First-principles data

At the HSE06 level, Na5AuBr3Cl (Cm) shows an E_mix (ref. Na₅AuCl₄ and Na₅AuBr₄, both C2/m) of 2.539 meV per atom.